[harmonic transition-state theory on r2SCAN+rVV10//rev-vdW-DF2] the reaction NH3* + Br* → NH2* + HBr* on Mo(110) precovered with 3.6 Br per nm², 1.12 nm² cell (remark: the same calculation in rev-vdW-DF2 missed its lab check on clean surfaces' barriers): log10 k_fwd (s⁻¹ per site, unit coverages) at 200 °C = -6.5, log10 k_fwd (s⁻¹ per site, unit coverages) at 300 °C = -3.2, log10 k_fwd (s⁻¹ per site, unit coverages) at 400 °C = -0.9, log10(k_rev/s⁻¹) at 300 °C, per site at unit coverages = 10.3
[r2SCAN on PBEsol geometries] Ta2N [P-3m1, trigonal], oxygen atoms randomly occupying nitrogen lattice sites, 6.1 per 100 lattice sites, or 18% of the N sites (remark: a cell changed shape, which a film might not allow): approx. Ta share of PDOS(E_F) = 93 %, approx. N share of PDOS(E_F) = 6 %, approx. O share of PDOS(E_F) = 1 %
[PBE0-D3(BJ)] gaseous InMe2(iPr-amd), iPr-amd: N,N'-diisopropylacetamidinato: molecular dipole moment = 2.26 D, HOMO level = -5.80 eV, calculated ε_LUMO − ε_HOMO = 5.46 eV, ZPE = 826.0 kJ mol⁻¹, molar entropy under standard conditions of pressure, 298 K = 606 J/(mol K), strongest infrared absorption peak, harmonic wavenumber = 1585 1/cm
[DFT (r2SCAN)] TiN [Fm-3m], in uniaxial strain normal to (111), lateral lattice held (remark: past the first instability in r2SCAN): E_strain at tensile strain ε = 33% = 1173.2 meV per atom, E_strain at tensile strain ε = 36% = 1348.2 meV per atom, E_strain at tensile strain ε = 39% = 1527.9 meV per atom, E_strain at tensile strain ε = 42% = 1710.7 meV per atom, E_strain at tensile strain ε = 45% = 1895.1 meV per atom, E_strain at tensile strain ε = 48% = 2079.5 meV per atom
[PBE0-D3(BJ)//ωB97X-D3(BJ)] gas-phase dissociation V(O)Me3 → VMe3 + O (remark: not checked against measurements): energy required to break the bond at T = 0 K = 6.32 eV
[HSE06 on r2SCAN geometries] InGaZnO4 (amorphous, low density, 5.53 g/cm³), In atom (bonded to 6 O; 2.64 Å from the defect) at interstitial H (charge +1; as a hydroxyl; nearest metals In at 2.6 Å, In at 2.6 Å, Zn at 2.8 Å, Ga at 3.0 Å and Ga at 3.0 Å) (remark: such values missed their lab check, which had only other elements; a learned potential made the glass; the sign means little, as η is near 1): ¹¹⁵In quadrupolar coupling constant C_Q = 200 MHz
[hybrid DFT (HSE06)] diamond cubic Si [Fd-3m, cubic], Zn_Si–As_Si complex, in its lowest form at each charge: (0/-1) charge transition level above the VBM at -1.5% hydrostatic volume change = 0.322 eV, (0/-1) charge transition level above the VBM at +1.5% hydrostatic volume change = 0.335 eV, charge transition level ε(0/-1) relative to the VBM at -2% biaxial strain in the (001) plane, most favorable defect orientation = 0.311 eV, charge transition level ε(0/-1) relative to the VBM at +2% biaxial strain in the (001) plane, most favorable defect orientation = 0.238 eV, thermodynamic transition level (0/-1) relative to the valence band maximum, uniaxial stress along [110] giving -1% strain, energetically preferred orientation = 0.308 eV, thermodynamic transition level (0/-1) relative to the valence band maximum, uniaxial stress along [110] giving +1% strain, energetically preferred orientation = 0.319 eV
[r2SCAN-D4//ωB97X-D3(BJ)] gas-phase dissociative ionization e⁻ + TaF5(thf) → TaF5 + THF⁺ + 2 e⁻, thf: tetrahydrofuran (remark: not checked against measurements): E_th (thermochemical, 0 K) = 10.17 eV
[r2SCAN + harmonic transition-state theory] a Si dangling bond (backed by one Ge, one O and one Si) near the interface of HfO2/SiO2 on Si0.75Ge0.25(001) strained to Si, 0.6 Å into the Si0.75Ge0.25 from interface 1, the upper (001) face of Si0.75Ge0.25 against SiO2, total charge 0, reaction: Si-H + NH3 → Si-NH2 + H2 (remark: one path at one site in one model; an end point may not be fully relaxed; only H's modes are counted; no tunnelling; not checked against measurements): deuterium kinetic isotope effect (k_H/k_D) on the forward rate constant at 125 °C = 2.7, deuterium kinetic isotope effect (k_H/k_D) on the forward rate constant at 400 °C = 1.9
[r2SCAN+rVV10] α-As2Se3, H_i center: Bader charge on H for defect charge state q = +1 = 0.01 e, Bader charge on H for defect charge state q = -1 = -0.24 e
[DFT (PBEsol)] 2H-AlN, Mg_i migration, path: the lowest for long-range travel within one plane, charge +2 (remark: a rival form or path lies close; not checked against measurements): migration volume (positive if pressure raises the barrier) = 1.3 Å3, biaxial strain sensitivity of the activation energy for migration, (001) plane, tension positive = -30 meV/%, lower limit over orientations of the slope of hopping barrier versus tensile strain, uniaxial loading along [100] = -43 meV/%, upper limit over orientations of the slope of hopping barrier versus tensile strain, uniaxial loading along [100] = 17 meV/%
[r2SCAN-D4//PBE0-D3(BJ)] gas-phase reaction AlBr3(C2H4) → AlBr3 + C2H4 (remark: this method missed its lab check): ΔH_diss(298 K) of the bond = 50.8 kJ mol⁻¹